{"formula": "(10-11)-oriented Mg8ScPt6 surface", "sg": "R-3", "case": "film thickness 12.3 Å", "xc": "r2SCAN", "DOS near EF (about ±0.2 eV) [states/eV per atom]": 0.382}
{"formula": "(0001)-oriented Sr3MnN3 surface", "sg": "P6_3/m", "case": "film thickness 10.4 Å", "xc": "r2SCAN", "DOS near EF (about ±0.2 eV) [states/eV per atom]": 0.331, "spin polarisation of the electronic states near the Fermi level [%]": 49.85, "maximum atom-resolved spin moment [μ_B]": 1.727}
{"formula": "Zr2PdNi3In2", "sg": "P-4m2", "case": "neutral Ni vacancy (site 3 of 3), simulation box of 32 atoms", "xc": "r2SCAN", "DOS near EF (about ±0.4 eV) [states/eV per atom]": 0.667}
{"formula": "Ti5Sb3", "sg": "I4/mcm", "case": "(101) surface, 9.6 Å film", "xc": "HSE06", "calculated VBM–CBM gap [eV]": 0.00}
{"formula": "Sc2BiO2", "sg": "I4/mmm", "xc": "WC", "formation energy per atom [eV per atom]": -2.73}
{"formula": "PtNiF2", "sg": "R-3m", "xc": "PET-OMat-S (machine-learned potential)", "atomic volume [Å³ per atom]": 16.3}
{"formula": "(010)-oriented Cs2AgVS4 surface", "sg": "Fddd", "case": "film thickness 7.0 Å", "xc": "r2SCAN", "calculated min. direct gap [eV]": 1.717}
{"formula": "Mo3ReS6Te2", "sg": "Pmm2", "case": "Cl substituting for S (site 2 of 3), 8.33% Cl", "xc": "rVV10", "DOS near EF (about ±0.4 eV) [states/eV per atom]": 0.271}